Compound	Space group	System	Theory	Remark	Result
CsLuCdTe3	Cmcm, No. 63	conduction-band electrons	HSE06 + spin-orbit coupling	-	900 K Seebeck coefficient when doped to 1e+18 carriers per cubic centimeter -605 uV/K; 900 K Seebeck coefficient when doped to 1e+19 carriers per cubic centimeter -407 uV/K; 900 K Seebeck coefficient when doped to 1e+20 carriers per cubic centimeter -215 uV/K; 900 K Seebeck coefficient when doped to 1e+21 carriers per cubic centimeter -73 uV/K
V2O5	C2/m, No. 12	hole carriers	HSE06 + spin-orbit coupling	-	900 K Seebeck coefficient when doped to 1e+18 carriers per cubic centimeter 851 uV/K; 900 K Seebeck coefficient when doped to 1e+19 carriers per cubic centimeter 653 uV/K; 900 K Seebeck coefficient when doped to 1e+20 carriers per cubic centimeter 454 uV/K; 900 K Seebeck coefficient when doped to 1e+21 carriers per cubic centimeter 257 uV/K
BiGeTe3	P-31m, No. 162	hole carriers	HSE06 + spin-orbit coupling	-	900 K Seebeck coefficient when doped to 1e+18 carriers per cubic centimeter -51 uV/K; 900 K Seebeck coefficient when doped to 1e+19 carriers per cubic centimeter 90 uV/K; 900 K Seebeck coefficient when doped to 1e+20 carriers per cubic centimeter 215 uV/K; 900 K Seebeck coefficient when doped to 1e+21 carriers per cubic centimeter 87 uV/K
BaCaAs2	P-6m2, No. 187	conduction-band electrons	r2SCAN + spin-orbit coupling	The undoped crystal's own electrons and holes change the coefficient by 10 μV/K or more up to 10¹⁸ per cm³ at 300 K, up to 10¹⁹ at 600 K and up to 10¹⁹ at 900 K, and the second set's often at heavier doping and lower temperature too. Those values hang on the gap, and on giving electrons and holes the same relaxation time. r2SCAN usually makes a gap too narrow. HSE06 gives these bands a gap of 0.44 eV	900 K Seebeck coefficient when doped to 1e+18 carriers per cubic centimeter -131 uV/K; 900 K Seebeck coefficient when doped to 1e+19 carriers per cubic centimeter -154 uV/K; 900 K Seebeck coefficient when doped to 1e+20 carriers per cubic centimeter -156 uV/K
Ag3SF	R3	electrons	r2SCAN + spin-orbit coupling	The undoped crystal's own electrons and holes change the coefficient by 10 μV/K or more up to 10¹⁹ per cm³ at 900 K, and the second set's often at heavier doping and lower temperature too. Those values hang on the gap, and on giving electrons and holes the same relaxation time. r2SCAN usually makes a gap too narrow. HSE06 gives these bands a gap of 1.43 eV	900 K Seebeck coefficient when doped to 1e+18 carriers per cubic centimeter -277 uV/K; 900 K Seebeck coefficient when doped to 1e+19 carriers per cubic centimeter -287 uV/K; 900 K Seebeck coefficient when doped to 1e+20 carriers per cubic centimeter -129 uV/K
Ba2ZnBiP	P2_1/m, No. 11	hole carriers	HSE06 + spin-orbit coupling	-	900 K Seebeck coefficient when doped to 1e+18 carriers per cubic centimeter 255 uV/K; 900 K Seebeck coefficient when doped to 1e+19 carriers per cubic centimeter 306 uV/K; 900 K Seebeck coefficient when doped to 1e+20 carriers per cubic centimeter 148 uV/K
TaS5	P2_1/m, No. 11	conduction-band electrons	r2SCAN + spin-orbit coupling	The undoped crystal's own electrons and holes change the coefficient by 10 μV/K or more up to 10²¹ per cm³ at 300 K, up to 10²¹ at 600 K and up to 10²¹ at 900 K, and the second set's often at heavier doping and lower temperature too. Those values hang on the overlap, and on giving electrons and holes the same relaxation time. r2SCAN can close a real gap. HSE06 gives these bands no gap	900 K Seebeck coefficient when doped to 1e+18 carriers per cubic centimeter -15 uV/K; 900 K Seebeck coefficient when doped to 1e+19 carriers per cubic centimeter -15 uV/K; 900 K Seebeck coefficient when doped to 1e+20 carriers per cubic centimeter -15 uV/K; 900 K Seebeck coefficient when doped to 1e+21 carriers per cubic centimeter -11 uV/K
Sr3Ga2As4	C2/c, No. 15	hole carriers	HSE06 + spin-orbit coupling	-	900 K Seebeck coefficient when doped to 1e+18 carriers per cubic centimeter 522 uV/K; 900 K Seebeck coefficient when doped to 1e+19 carriers per cubic centimeter 327 uV/K; 900 K Seebeck coefficient when doped to 1e+20 carriers per cubic centimeter 156 uV/K; 900 K Seebeck coefficient when doped to 1e+21 carriers per cubic centimeter 61 uV/K
Ba3Co(CN)3	P6_3/m, No. 176	hole carriers	HSE06 + spin-orbit coupling	-	900 K Seebeck coefficient when doped to 1e+18 carriers per cubic centimeter 660 uV/K; 900 K Seebeck coefficient when doped to 1e+19 carriers per cubic centimeter 557 uV/K; 900 K Seebeck coefficient when doped to 1e+20 carriers per cubic centimeter 360 uV/K; 900 K Seebeck coefficient when doped to 1e+21 carriers per cubic centimeter 157 uV/K
Sc2SnTe4	C2/m	electrons	r2SCAN + spin-orbit coupling	The undoped crystal's own electrons and holes change the coefficient by 10 μV/K or more up to 10¹⁹ per cm³ at 300 K, up to 10²⁰ at 600 K and up to 10²⁰ at 900 K, and the second set's often at heavier doping and lower temperature too. Those values hang on the gap, and on giving electrons and holes the same relaxation time. r2SCAN usually makes a gap too narrow. HSE06 gives these bands a gap of 0.27 eV	900 K Seebeck coefficient when doped to 1e+18 carriers per cubic centimeter -46 uV/K; 900 K Seebeck coefficient when doped to 1e+19 carriers per cubic centimeter -59 uV/K; 900 K Seebeck coefficient when doped to 1e+20 carriers per cubic centimeter -142 uV/K; 900 K Seebeck coefficient when doped to 1e+21 carriers per cubic centimeter -102 uV/K
Na2Pt(OH)6	P-3, No. 147	hole carriers	r2SCAN + spin-orbit coupling	The holes are so heavy that they may hop rather than move in bands, which the calculation assumes	900 K Seebeck coefficient when doped to 1e+18 carriers per cubic centimeter 837 uV/K; 900 K Seebeck coefficient when doped to 1e+19 carriers per cubic centimeter 639 uV/K; 900 K Seebeck coefficient when doped to 1e+20 carriers per cubic centimeter 440 uV/K; 900 K Seebeck coefficient when doped to 1e+21 carriers per cubic centimeter 238 uV/K
Cu2O	Cmcm, No. 63	conduction-band electrons	HSE06 + spin-orbit coupling	-	900 K Seebeck coefficient when doped to 1e+18 carriers per cubic centimeter -652 uV/K; 900 K Seebeck coefficient when doped to 1e+19 carriers per cubic centimeter -454 uV/K; 900 K Seebeck coefficient when doped to 1e+20 carriers per cubic centimeter -259 uV/K; 900 K Seebeck coefficient when doped to 1e+21 carriers per cubic centimeter -90 uV/K